r²SCAN+rVV10 run on Mn2 S6 Ti1 [C2/m, no. 12] finished: density-of-states mass md* for holes = 1.0 mₑ, effective density of states in the valence band at 300 K = 2.5e+19 per cm³, VB1–VB2 splitting in the spin channel of the VBM = 0.00 eV
r²SCAN+rVV10 run on ordered HgTe0.25Se0.25S0.5 [I-42m, no. 121] finished: per-atom electron population of the occupied Se(4p) states = 5.0, EF-referenced center of mass of the occupied Se 4p partial DOS = -2.62 eV, per-atom electron population of the occupied S(3p) states = 5.0, EF-referenced center of mass of the occupied S 3p partial DOS = -2.98 eV
DFT-r2SCAN run on O8 Sr1 V2 Zr1 [C2/m, no. 12] finished: B/G ratio = 1.79, longitudinal elastic wave velocity (vl) = 5.19 km/s, sound velocity vT (shear mode) = 2.94 km/s, average elastic wave velocity vm = 3.27 km/s, T_Debye = 391 K, glass limit of κ_lat = 0.99 W m-1 K-1
r²SCAN+rVV10 run on C12H7Br3O [P-1, no. 2] finished: elastic constant C11 = 13.6 GPa, elastic constant C12 = 11.0 GPa, elastic constant C13 = 8.5 GPa, elastic constant C22 = 13.3 GPa, elastic constant C23 = 7.1 GPa, elastic constant C33 = 17.5 GPa
r²SCAN+rVV10 run on KAcCu2Sb2 [P-3m1] finished: formation energy per atom = -0.66 eV/atom
r²SCAN+rVV10 shifted to the HSE06 gap run on C4H12Cl2CoN20 [P4nc] finished: energy at which direct absorption first reaches 1 per micrometre = 5.37 eV, theoretical blueshift of the absorption onset from the bandgap = 0.76 eV, energy at which direct absorption first reaches 10 per micrometre = 5.42 eV, absorption coefficient at 589 nm from direct transitions = 0.00 per μm, limiting efficiency of a 0.5-micrometre-thick solar cell based on the direct absorption spectrum = 0.0 %
DFT-r2SCAN run on Al1 Ca1 Zn11 [C2/m, no. 12] finished: mean atoms-in-molecules (AIM) charge on Ca = 1.34 e, mean atoms-in-molecules (AIM) charge on Zn = -0.21 e, mean atoms-in-molecules (AIM) charge on Al = 0.93 e
DFT-r2SCAN run on CaBiTeO6 [P-31c] finished: Te–O nearest-neighbor distance = 1.94 angstrom, Bi–O nearest-neighbor distance = 2.24 angstrom, Ca–O nearest-neighbor distance = 2.41 angstrom
r²SCAN+rVV10 run on Au1 Cl8 Ga2 [C2/m, no. 12] finished: density of states effective mass for electrons = 17 mₑ, Nc at 300 K = 1.8e+21 per cm³, splitting between the lowest CB and the next like-spin CB = 2.46 eV, effective hole mass = 31 mₑ, density-of-states mass md* for holes = 13 mₑ, effective density of states in the valence band at 300 K = 1.1e+21 per cm³
DFT-r2SCAN run on Ir5 V4 W1 [P4/mmm, no. 123] finished: Drude plasma frequency = 6.41 eV, square root of the mean-square Fermi velocity = 5.18 ×10⁵ m/s, ρ0 × λ = 6.80 ×10⁻¹⁶ Ω m², minimum plasma frequency = 5.57 eV, ωp,max = 6.79 eV, resistivity scaling figure of merit ρλ for the best axis = 5.76 ×10⁻¹⁶ Ω m²
r²SCAN+U run on Ca1 Ni4 O8 [R-3m, no. 166] finished: B/G ratio = 1.81, longitudinal elastic wave velocity (vl) = 6.56 km/s, sound velocity vT (shear mode) = 3.70 km/s, average elastic wave velocity vm = 4.12 km/s, T_Debye = 537 K, glass limit of κ_lat = 1.5 W m-1 K-1
DFT-r2SCAN run on Cu1 O6 Pt1 W1 [Pc, no. 7] finished: energy above the convex hull = 71 meV per atom, E_coh = 5.18 eV/atom, ρ_calc = 9.13 g cm⁻³, ΔEf with SOC = -1.343 eV/atom
r²SCAN shifted to the HSE06 gap run on SrAlSi5O2N7 [P1] finished: n(0) = 1.87, electronic contribution to the dielectric constant = 3.49, optical constant n at 589 nm = 1.90, birefringence Δn at long wavelengths = 0.031, double refraction for 589 nm light = 0.032, Abbe number Vd = 45
DFT-r2SCAN run on Au1 Pd1 Rh1 Sn1 [Pmmm, no. 47] finished: imaginary dielectric function ε2 (interband only) at 0.5 eV = 76, imaginary dielectric function ε2 (interband only) at 0.75 eV = 74, imaginary dielectric function ε2 (interband only) at 1 eV = 43, imaginary dielectric function ε2 (interband only) at 1.25 eV = 38, imaginary dielectric function ε2 (interband only) at 1.5 eV = 31, imaginary dielectric function ε2 (interband only) at 2 eV = 20
DFT-r2SCAN run on Al2 Mn1 Ni1 Pd2 Ti2 [P-4m2, no. 115] finished: Ti 3d PDOS at EF (states/eV/Ti atom) = 0.69, Mn 3d PDOS at EF (states/eV/Mn atom) = 0.38, Ni 3d PDOS at EF (states/eV/Ni atom) = 0.54, Pd 4d PDOS at EF (states/eV/Pd atom) = 0.27, Al 3p PDOS at EF (states/eV/Al atom) = 0.24
DFT-r2SCAN run on Au1 Ca1 Pd1 [Imma, no. 74] finished: optical dielectric constant (real part, 633 nm) = -11, Im(ε) at 633 nm = 17
DFT-r2SCAN run on Pd6Ge2As [P-62m] finished: imaginary dielectric function ε2 (interband only) at 0.5 eV = 34, imaginary dielectric function ε2 (interband only) at 0.75 eV = 26, imaginary dielectric function ε2 (interband only) at 1 eV = 25, imaginary dielectric function ε2 (interband only) at 1.25 eV = 29, imaginary dielectric function ε2 (interband only) at 1.5 eV = 28, imaginary dielectric function ε2 (interband only) at 2 eV = 26
DFT-r2SCAN run on Ru3 V4 W1 [Pmmm, no. 47] finished: elastic constant C11 = 426 GPa, elastic constant C12 = 185 GPa, elastic constant C13 = 174 GPa, elastic constant C22 = 408 GPa, elastic constant C23 = 192 GPa, elastic constant C33 = 412 GPa
DFT-r2SCAN run on CaY4Se5 [R-3m] finished: reflectivity (450 nm) = 10 %, reflectivity (550 nm) = 43 %, reflectivity (633 nm) = 71 %, reflectivity (650 nm) = 74 %
r²SCAN+rVV10 shifted to the HSE06 gap run on C8H4FNO2 [P2_1/c, no. 14] finished: principal refractive index at 589 nm (31° from a) = 1.62, n (E ∥ b, λ = 589 nm) = 1.93, refractive index at 589 nm at 30° to the c axis = 2.31
DFT-r2SCAN run on Ti3NiPt2GaAl2 [Amm2] finished: N(EF) = 0.25 per eV per atom
r²SCAN+rVV10 run on C10H10Cl2 [P2_1, no. 4] finished: theoretical smallest valence-to-conduction band separation at the same k-point = 4.01 eV
DFT-r2SCAN run on O14 P4 Rh2 Sr1 [P-1, no. 2] finished: per-atom electron population of the occupied Rh(4d) states = 7.2, DOS-weighted average of E − E_VBM over occupied Rh 4d states = -2.20 eV, per-atom electron population of the occupied P(3p) states = 1.1, DOS-weighted average of E − E_VBM over occupied P 3p states = -6.94 eV, per-atom electron population of the occupied O(2p) states = 5.0, DOS-weighted average of E − E_VBM over occupied O 2p states = -4.62 eV
r²SCAN+rVV10 run on C18H13AuFP [P-1, no. 2] finished: C–H nearest-neighbor distance = 1.08 angstrom, C–F nearest-neighbor distance = 1.36 angstrom, C–C nearest-neighbor distance = 1.38 angstrom, C–P nearest-neighbor distance = 1.81 angstrom, Au–C nearest-neighbor distance = 2.06 angstrom
DFT-r2SCAN run on ScNb3C4 [Cmmm] finished: bare intraband plasma frequency ħω_p = 5.16 eV, minimum unscreened plasma energy over polarizations = 4.94 eV, first (lowest) plasmon energy = 22.42 eV, solar absorptance at zero transmittance = 48 %, T_lum (film thickness 10 nm) = 37 %, energy width ΔE of the hyperbolic window = 0.00 eV
DFT-HSE06 run on Ni3 O12 Pd4 Sr1 [Im-3, no. 204] finished: theoretical smallest valence-to-conduction band separation at the same k-point = 0.73 eV
DFT-r2SCAN run on Mg8Rh2Cu [C2/m] finished: Vzz(Rh) = -0.87 ×10²¹ V/m², EFG asymmetry parameter η at the Rh site = 0.85, Vzz(Cu) = -1.76 ×10²¹ V/m², EFG asymmetry parameter η at the Cu site = 1, absolute value of the nuclear quadrupole coupling constant of copper = 9.35 MHz, position of the highest-frequency peak in the copper NQR spectrum = 5.40 MHz
DFT-HSE06 run on C9H15BN8 [P-1, no. 2] finished: theoretical smallest valence-to-conduction band separation at the same k-point = 5.92 eV, theoretical band gap with SOC = 5.88 eV
DFT-r2SCAN run on LaGaTeO6 [P-31c] finished: energy offset between the first and second valence bands = 0.00 eV
DFT-HSE06 run on C6H16Cl2N2Pd [Cc, no. 9] finished: theoretical smallest valence-to-conduction band separation at the same k-point = 4.13 eV, theoretical band gap with SOC = 4.03 eV
DFT-r2SCAN run on In1 Ir1 Ti4 [C2/m, no. 12] finished: elastic shear modulus = 70.1 GPa, E-modulus = 181 GPa, Poisson's ratio = 0.29, ρ_calc = 8.23 g cm⁻³, incompressibility K = 146 GPa, universal anisotropy index A^U = 1.5
DFT-HSE06 run on Cr1 N3 Sr3 [P6_3/m, no. 176] finished: theoretical bandgap = 0.00 eV